{"formula": "LaYCu2O4", "sg": "P-3m1", "xc": "GW (G0W0@r2SCAN)", "calculated band gap [eV]": 3.65}
{"formula": "ZrIr2In", "sg": "Fm-3m", "xc": "DFT-HSE06", "calculated band gap [eV]": 0.00}
{"formula": "Cu2HgSnSe2Te2", "sg": "Fmm2", "xc": "DFT-PBEsol", "remark": "without LO-TO splitting", "maximum zone-center phonon frequency (no LO-TO splitting) [cm⁻¹]": 204}
{"formula": "ordered Mg0.6Zn0.4O", "sg": "I4/mmm", "xc": "PET-OMat-S (machine-learned potential)", "lattice thermal conductivity at room temperature, averaged over x, y and z [W m-1 K-1]": 9.379, "300 K lattice thermal conductivity (LTC) transverse to the c axis [W m-1 K-1]": 10.30, "κl,avg (300 K, no isotope scattering) [W m-1 K-1]": 9.532}
{"formula": "Au3PSe4", "sg": "I-42m", "xc": "DFT-PBEsol", "ΔEf [eV/atom]": 0.09}
{"formula": "Ni5GaAs", "sg": "P4/mmm", "xc": "DFT-r2SCAN", "average volume per atom [Å³/atom]": 11.9}
{"formula": "Ba2ScAuO6", "sg": "Fm-3m", "xc": "vdW-DF3-opt1", "lowest q = 0 optical phonon frequency ν_opt (minus sign if imaginary) [cm⁻¹]": 108.0}
{"formula": "NaAlSnTeSe3", "sg": "P1", "case": "at 2 GPa", "xc": "DFT-r2SCAN", "calculated band gap [eV]": 2.11}
{"formula": "RbNaLi2S2", "sg": "P4mm", "xc": "DFT-HSE06", "calculated band gap [eV]": 3.33}
{"formula": "AgTlSe", "sg": "Pnma", "case": "-2.4% biaxial strain in the (010) plane, other dimensions held", "xc": "DFT-HSE06", "calculated band gap [eV]": 1.04}
{"formula": "PbBeSnTe3", "sg": "Imm2", "xc": "DFT-r2SCAN", "remark": "doubtful: it relaxed to a cell whose proportions differ from the given one's by over 8%", "ΔEf [eV/atom]": -0.15}
{"formula": "SnGeSb2Te5", "sg": "R3m", "xc": "MS-PBEl", "remark": "doubtful: it includes the strain energy of another functional's geometry", "ΔEf [eV/atom]": -0.11}